Simulation summary

Calculations on the TiTe (100) surface in #62 (film thickness 10.1 Å) with LDA yield a surface energy γ of 1.69 J m⁻².

With PBEsol, we obtain for the YTaGe (100) surface in #129 (film thickness 10.0 Å) a surface energy γ of 1.98 J m⁻².

With HSE12s, we obtain for the CaCu4Zn2 (101) surface in #139 (film thickness 3.9 Å) (remark: doubtful: it includes the strain energy of another functional's geometry) a surface energy γ of 1.15 J m⁻².

Calculations on the VCo2Ga3 (110) surface in #123 (film thickness 7.9 Å) with HSE06 (remark: doubtful: it includes the strain energy of another functional's geometry) yield a surface energy γ of 1.79 J m⁻².

Calculations on the VCoNi2Si5 (010) surface in #44 (film thickness 3.8 Å) with SevenNet-l3i5 (machine-learned potential) yield a surface energy γ of 1.55 J m⁻².

Calculations on the (110) surface of Ba5Zn4Ga in P4/mmm (5.6 Å film) with PBEsol yield a surface energy γ of 0.49 J m⁻².

With BEEF-vdW, we obtain for the Zr4Ag (101) surface in #87 (film thickness 3.6 Å) (remark: doubtful: it includes the strain energy of another functional's geometry) a surface energy γ of 1.77 J m⁻².

With SevenNet-l3i5 (machine-learned potential), we obtain for the Ag4SiO4 (001) surface in #86 (film thickness 9.3 Å) a surface energy γ of 0.56 J m⁻².

Calculations on the Au2AgZn (110) surface in #123 (film thickness 8.3 Å) with PET-OMat-S (machine-learned potential) yield a surface energy γ of 0.82 J m⁻².

Calculations on the Co (0001) surface in #166 (film thickness 22.6 Å) with r2SCAN+rVV10 (remark: doubtful: it includes the strain energy of another functional's geometry) yield a surface energy γ of 2.59 J m⁻². As measured, Co (phase not stated) has a mean surface energy of 2.282 J/m² (high temperature, printed temperature unit doubtful).

With HSE06, we obtain for the (11-20) surface of KBrF6 in R-3m (7.7 Å film) a surface energy γ of 0.02 J m⁻².

Calculations on the (010) surface of Cu2CdGeSSe3 in Cm (8.0 Å film) with AM05 (remark: doubtful: it includes the strain energy of another functional's geometry) yield a surface energy γ of 0.51 J m⁻².

Calculations on the CaRuIrSi2 (100) surface in #119 (film thickness 8.2 Å) with HSE06 (remark: doubtful: it includes the strain energy of another functional's geometry) yield a surface energy γ of 2.12 J m⁻².

Calculations on the Sc5Ru4Au (101) surface in #123 (film thickness 9.4 Å) with r2SCAN yield a surface energy γ of 2.23 J m⁻².

With PET-OMat-S (machine-learned potential), we obtain for the Sc4Au2AgGa (11-20) surface in #166 (film thickness 7.1 Å) a surface energy γ of 1.05 J m⁻².

Calculations on the W2Mo (001) surface in #63 (film thickness 4.5 Å) with r2SCAN yield a surface energy γ of 3.18 J m⁻².

With r2SCAN, we obtain for the (010) surface of Y3Pt2PdIn2Sn in Amm2 (19.9 Å film) a surface energy γ of 1.52 J m⁻².

Calculations on the (110) surface of Ag4Cu in Pmmm (4.5 Å film) with PBEsol yield a surface energy γ of 1.08 J m⁻².

With r2SCAN, we obtain for the (11-20) surface of CaYRh4Sn2 in P-6m2 (11.1 Å film) a surface energy γ of 1.33 J m⁻².

With HSE06, we obtain for the RuFeIrSi (110) surface in #216 (film thickness 4.2 Å) (remark: doubtful: it includes the strain energy of another functional's geometry) a surface energy γ of 2.27 J m⁻².

Calculations on the Ti2Ru4PtAl3 (11-20) surface in #160 (film thickness 8.5 Å) with r2SCAN+SOC (remark: doubtful: it includes the strain energy of another functional's geometry) yield a surface energy γ of 2.57 J m⁻².

Calculations on the Pd8AuIn2 (001) surface in #12 (film thickness 18.1 Å) with PET-MAD-S 1.6 (machine-learned potential) yield a surface energy γ of 1.50 J m⁻².

With r2SCAN+SOC, we obtain for the Zn2InSb2 (11-20) surface in #164 (film thickness 4.3 Å) (remark: doubtful: it includes the strain energy of another functional's geometry) a surface energy γ of 0.37 J m⁻².

Calculations on the Pb2CdS2Se (010) surface in #1 (film thickness 4.2 Å) with HISS (remark: doubtful: it includes the strain energy of another functional's geometry) yield a surface energy γ of 0.19 J m⁻².